Zr3Cu3Zn8 (#71)
functional: r2SCAN
plasma frequency: 3.45 eV
v_F,rms: 3.94 ×10⁵ m/s
λ × ρ_0: 17.3 ×10⁻¹⁶ Ω m²
minimum plasma energy ħω_p: 2.95 eV
ħω_p (max): 3.84 eV
resistivity × MFP along the best axis: 14.7 ×10⁻¹⁶ Ω m²

ScRhPdSn (#216)
functional: r2SCAN
plasma frequency: 5.21 eV
v_F,rms: 5.52 ×10⁵ m/s
λ × ρ_0: 10.2 ×10⁻¹⁶ Ω m²

Ba8NSe3S3 (#166)
functional: r²SCAN+rVV10
plasma frequency: 0.42 eV
v_F,rms: 1.45 ×10⁵ m/s
λ × ρ_0: 461 ×10⁻¹⁶ Ω m²
minimum plasma energy ħω_p: 0.39 eV
ħω_p (max): 0.43 eV
resistivity × MFP along the best axis: 434 ×10⁻¹⁶ Ω m²

YCo2Zn9 (#141)
functional: r2SCAN
plasma frequency: 2.73 eV
v_F,rms: 3.43 ×10⁵ m/s
λ × ρ_0: 25.1 ×10⁻¹⁶ Ω m²
minimum plasma energy ħω_p: 2.70 eV
ħω_p (max): 2.79 eV
resistivity × MFP along the best axis: 24.8 ×10⁻¹⁶ Ω m²

C14 HfFe2
functional: r2SCAN
plasma frequency: 3.22 eV
v_F,rms: 3.32 ×10⁵ m/s
λ × ρ_0: 16.8 ×10⁻¹⁶ Ω m²
minimum plasma energy ħω_p: 2.74 eV
ħω_p (max): 4.01 eV
resistivity × MFP along the best axis: 10.9 ×10⁻¹⁶ Ω m²

SrLa5Te8 (#82)
functional: r²SCAN+rVV10
plasma frequency: 1.42 eV
v_F,rms: 1.99 ×10⁵ m/s
λ × ρ_0: 50.3 ×10⁻¹⁶ Ω m²
minimum plasma energy ħω_p: 1.35 eV
ħω_p (max): 1.54 eV
resistivity × MFP along the best axis: 45.2 ×10⁻¹⁶ Ω m²

SrRuRhSb2 (#119)
functional: r2SCAN
plasma frequency: 3.65 eV
v_F,rms: 5.17 ×10⁵ m/s
λ × ρ_0: 20.1 ×10⁻¹⁶ Ω m²
minimum plasma energy ħω_p: 3.14 eV
ħω_p (max): 4.51 eV
resistivity × MFP along the best axis: 14.8 ×10⁻¹⁶ Ω m²

La2AsS (P4/mmm)
functional: r²SCAN+rVV10
plasma frequency: 4.10 eV
v_F,rms: 6.90 ×10⁵ m/s
λ × ρ_0: 20.6 ×10⁻¹⁶ Ω m²
minimum plasma energy ħω_p: 4.03 eV
ħω_p (max): 4.24 eV
resistivity × MFP along the best axis: 20.0 ×10⁻¹⁶ Ω m²